[ωB97M-V//ωB97X-D3(BJ)] gaseous SiH2(SMe2), name: (dimethyl sulfide)dihydridosilicon (remark: not checked against measurements): ionisation energy (vertical) = 7.63 eV, adiabatic ionization energy (AIE) = 7.03 eV, adiabatic electron affinity (optimised anion fragmented but still loosely held together) = 0.17 eV, VDE (anion optimizes to a loose complex of fragments) = 1.26 eV
[ωB97X-D3(BJ)] the gas-phase addition Nb((CH3)3CN)(N(CH3)2)3 + H2O → Nb((CH3)3CNH)(N(CH3)2)3(OH): S(TS) − S(separated reactants) at 298 K and 1 bar on the singlet spin surface = -150.3 J/(mol K), ZPVE term in the enthalpy barrier for the singlet channel with respect to infinitely separated reactants = -1.6 kJ/mol
[HISS] O vacancy in the vicinity of the a-In3GaZn2O8/a-Al2O3 interface, 0.6 Å into the amorphous In3GaZn2O8 from interface 2, total charge +1, reaction: H in the O vacancy → the vacancy + H on a nearby anion (remark: one path at one site in one model; not checked against measurements): forward reaction barrier = 1.85 eV
[RPBE//rev-vdW-DF2] (110) facet of CsCl-type RuSi, Ru/Si-terminated, with adsorbed SiF, 0.97 nm² cell (remark: not checked against measurements; lies above a mixture of thinner and denser layers in rev-vdW-DF2): coverage-dependent average formation energy per adsorbate, θ = 6.2 nm⁻², relative to HF, SiH4 and H2 in the gas phase = -1.24 eV